{"formula": "(NH4)2VOF4·H2O", "sg": "P21/c", "xc": "r2SCAN+U+rVV10", "onset of opposite-spin states below the top of the valence band [eV]": 2.64, "energy of the other spin channel's band edge above the conduction band minimum [eV]": 0.76}
{"formula": "Rb2Pm2US6", "sg": "C2/m", "xc": "r2SCAN+rVV10", "electric field gradient (EFG) Vzz at rubidium nuclei [×10²¹ V/m²]": -4.78, "asymmetry parameter of the electric field gradient at Rb": 0.15, "Rb NQCC (absolute value) [MHz]": 15.4, "highest pure quadrupole resonance frequency of rubidium [MHz]": 7.74}
{"formula": "Sr3In9Al2", "sg": "Immm", "xc": "DFT (r2SCAN)", "color coordinate L*": 86, "CIELAB red-green coordinate a*": -1, "CIELAB b*": -1, "C* value in CIELAB color space": 2}
{"formula": "Sc2In3Al", "sg": "Cmmm", "xc": "DFT (r2SCAN)", "elastic constant C11 [GPa]": 133, "elastic constant C12 [GPa]": 43.1, "elastic constant C13 [GPa]": 43.6, "elastic constant C22 [GPa]": 124, "elastic constant C23 [GPa]": 50.1, "elastic constant C33 [GPa]": 121}
{"formula": "Ca2EuI6", "sg": "C2/m", "xc": "r2SCAN+rVV10", "CB effective mass mn* within the layers [m₀]": 0.56, "electron effective mass mn* (density of states) [m₀]": 0.55, "effective density of states for electrons at T = 300 K [per cm³]": 1e+19, "gap to the next-higher conduction band in the same spin channel [eV]": 0.42, "separation between the spin-up and spin-down conduction band minima [eV]": 0.27, "hole effective mass mp* [m₀]": 25}
{"formula": "RhIn2Sn", "sg": "Cmcm", "xc": "DFT (r2SCAN)", "Drude plasma frequency [eV]": 4.47, "root-mean-square Fermi velocity [×10⁵ m/s]": 7.04, "resistivity–mean free path product (ρλ) [×10⁻¹⁶ Ω m²]": 18.2, "ħω_p,min [eV]": 4.15, "Drude plasma energy (maximum over directions) [eV]": 5.03, "best-axis ρλ [×10⁻¹⁶ Ω m²]": 14.8}
{"formula": "Y3InTe6", "sg": "Cmc21", "xc": "DFT (r2SCAN)", "bandgap (r2SCAN, SOC not included) [eV]": 1.02}
{"formula": "Nd7Co6Al7", "sg": "P4/mbm", "xc": "DFT (r2SCAN)", "total magnetic moment without the 4f contribution [μB per formula unit]": 0.00}